Calculated properties

formula & space group & system & method & remark & result \\
\hline
orthorhombic HfScZr$_2$ & Pnma & Ti atom occupying a Zr lattice site (Ti$_\text{Zr}$) (site 2 of 2), 1 in 16 & HSE06 hybrid DFT & - & electronic DOS in a window of about ±0.4 eV centered on the Fermi energy 0.652 states/eV per atom \\
trigonal AgAlS$_2$ (silver aluminum sulfide) & P3m1 & Zn atom occupying an Ag lattice site (Zn$_\text{Ag}$), 1 in 9 & r2SCAN meta-GGA & - & lattice parameter along the a axis 3.538 angstrom; c lattice constant 6.762 angstrom; average of the 4 shortest interatomic distances from the doping site 2.430 angstrom; lattice volume change on a per-atom basis -0.108 % \\
tetragonal Ir$_4$RuY$_5$(110) surface & P4/mmm & 7.2 Å film & HSE12s & doubtful & electronic DOS in a window of about ±0.2 eV centered on the Fermi energy 0.440 states/eV per atom \\
V3Ni & Pm-3n & Mn substituting for Ni, 1 in 8 & HSE06 hybrid DFT & - & electronic DOS in a window of about ±0.4 eV centered on the Fermi energy 0.766 states/eV per atom \\
orthorhombic CsCuSe$_4$ & P2$_1$2$_1$2$_1$ & neutral Cu vacancy defect (Vac$_\text{Cu}$), 48-atom cell & DFT (PBEsol) & - & average outward displacement of the defect's nearest neighbors 0.089 angstrom; largest displacement of a host atom 0.202 angstrom \\
monoclinic AsRuSe & P2$_1$/c & Cl atom occupying a Se lattice site (Cl$_\text{Se}$), 1 in 12 & PBEsol0 & - & calculated max. energy gap near E$_F$ 1.475 eV; calculated gap between the highest occupied and lowest unoccupied levels 1.475 eV; total magnetic moment per cell 1 Bohr magnetons; maximum site-projected spin moment 0.390 Bohr magnetons \\
As$_2$Te$_3$ (arsenic telluride) & - & two-dimensional crystal & WC & - & electron affinity (EA) 4.27 eV \\
tetragonal InSn$_3$(100) surface & I4/mmm & 4.7 Å film & DFT (PBEsol) & - & average nearest-neighbor distance ⟨d$_{NN}$⟩ 3.223 angstrom; slab thickness d between the centres of the outermost atoms 2.784 angstrom; minimum nearest-neighbour distance 3.196 angstrom \\
GeO2 & Pna21 & (010) surface, 7.2 Å film & r2SCAN meta-GGA & - & E$_{surf}$ 1.60 J/m2 \\
hexagonal LiO (lithium peroxide) & P$\bar{6}$m2 & (11$\bar{2}$0) surface plane, 4.7 Å film & HSE06 hybrid DFT & - & average nearest-neighbor distance ⟨d$_{NN}$⟩ 1.686 angstrom; slab thickness d between the centres of the outermost atoms 3.015 angstrom; minimum nearest-neighbour distance 1.477 angstrom \\
orthorhombic KCaCl$_3$ (potassium calcium chloride) & Cmcm & - & GW (G0W0@r2SCAN) & - & calculated max. energy gap near E$_F$ 8.560 eV; calculated gap between the highest occupied and lowest unoccupied levels 8.560 eV \\
MgTiAu4 & P4/mmm & (110) surface, 9.6 Å film & r2SCAN meta-GGA & - & electronic DOS in a window of about ±0.2 eV centered on the Fermi energy 0.751 states/eV per atom \\
KGaSe2 & C2/c & (001) surface, 21.4 Å film & HSE06 hybrid DFT & - & average nearest-neighbor distance ⟨d$_{NN}$⟩ 2.627 angstrom; slab thickness d between the centres of the outermost atoms 20.16 angstrom; minimum nearest-neighbour distance 2.244 angstrom \\
tetragonal AgAlHg$_2$Te$_4$ & I$\bar{4}$2m & Ga atom occupying a Hg lattice site (Ga$_\text{Hg}$), 1 in 8 & sX-LDA & doubtful & total magnetic moment per cell 1 Bohr magnetons \\
scheelite-type BaWO4 & I41/a & Ru substituting for W, 25% Ru & HISS & - & calculated max. energy gap near E$_F$ 3.425 eV; calculated gap between the highest occupied and lowest unoccupied levels 3.425 eV; total magnetic moment per cell 2 Bohr magnetons; maximum site-projected spin moment 1.003 Bohr magnetons \\
tetragonal PtRh & P4/nmm & neutral Rh on the Pt site (Rh$_\text{Pt}$), 32-atom cell & HSE06 hybrid DFT & - & electronic DOS in a window of about ±0.4 eV centered on the Fermi energy 1.008 states/eV per atom \\
tetragonal AgPdSi$_2$Sr(100) surface & I$\bar{4}$m2 & 6.5 Å film & DFT (PBEsol) & - & E$_{surf}$ 1.14 J/m2 \\
rhombohedral Al$_{10}$MoNi & R$\bar{3}$ & - & r2SCAN meta-GGA & - & lattice parameter along the a axis 4.894 angstrom; c lattice constant 25.96 angstrom \\
tetragonal FePt$_2$(001) surface & I4/mmm & 11.3 Å film & r2SCAN meta-GGA & - & electronic DOS in a window of about ±0.2 eV centered on the Fermi energy 0.613 states/eV per atom; spin polarization near the Fermi level -40.28 %; maximum site-projected spin moment 3.385 Bohr magnetons \\
monoclinic Ba$_2$CaSe$_4$Sr & P2/m & - & r2SCAN-L & doubtful & CBM effective mass 0.43 m_0 \\
tetragonal Sc$_5$Se$_4$ & I4/m & P atom occupying a Se lattice site (P$_\text{Se}$), 1 in 12 & HSE06 hybrid DFT & - & electronic DOS in a window of about ±0.4 eV centered on the Fermi energy 0.625 states/eV per atom \\
tetragonal Cl$_6$Cs$_2$CuMn(100) surface & I4/mmm & 14.4 Å film & r2SCAN meta-GGA & - & average nearest-neighbor distance ⟨d$_{NN}$⟩ 2.551 angstrom; slab thickness d between the centres of the outermost atoms 14.34 angstrom; minimum nearest-neighbour distance 2.210 angstrom \\
monoclinic Mo$_2$SeTe$_3$ & Pm & two-dimensional crystal, 1 layer & HSE06+D3(BJ) & - & calculated electronic band gap 0.00 eV \\
tetragonal Ga$_{12}$Sc$_3$Zr & P4/mmm & neutral Ga vacancy defect (Vac$_\text{Ga}$) (site 2 of 5), 32-atom cell, from the pure elements & DFT (PBEsol) & doubtful & E$_{form}$ 0.83 eV \\